LaSbP₂ in #8, (010) slab, 15.9 Å film / PBEsol (remark: doubtful: the cells may differ in a second way, such as a distortion that only some of them made, so their differences needn't come from the stated change) / surface energy 0.86 J/m²
La₂RhPtP₂ in #187, (112̄0) slab, 6.2 Å film / r2SCAN / surface energy 1.37 J/m²
CrIr2Rh in I-4m2, (100) surface, 3.8 Å film / MACE-MPA-0 (machine-learned potential) / surface energy 2.34 J/m²
InAl₂B₂As₅ in #8, (010) slab, 7.5 Å film / BEEF-vdW (remark: doubtful: it includes the strain energy of another functional's geometry) / surface energy 0.58 J/m²
full-Heusler ZrNi₂Sn, (110) slab, 6.6 Å film / HSE06 (remark: doubtful: it includes the strain energy of another functional's geometry) / surface energy 1.70 J/m²
Ta₂AuAl in #99, (110) slab, 8.0 Å film / HSEsol (remark: doubtful: it includes the strain energy of another functional's geometry) / surface energy 2.27 J/m²
Ti₅IrGa₂ in #139, (100) slab, 9.0 Å film / MS1 (remark: doubtful: it includes the strain energy of another functional's geometry) / surface energy 1.95 J/m²
LaTa₂Fe₃ in #123, (110) slab, 10.7 Å film / r2SCAN (remark: doubtful: the cells may be in different spin or electronic states, so their differences needn't come from the stated change) / surface energy 1.31 J/m²
ordered CoIn₀.₂Al₀.₈ in #123, (110) slab, 6.0 Å film / PBEsol / surface energy 2.20 J/m²
YSc₂Ni₃ in #123, (110) slab, 9.0 Å film / PBEsol / surface energy 1.30 J/m²
Ti4Mo in P21/m, (010) surface, 8.7 Å film / EAM (force field) (remark: doubtful) / surface energy 1.47 J/m²
TlHClBr in #8, (010) slab, 15.0 Å film / PBEsol / surface energy 0.07 J/m²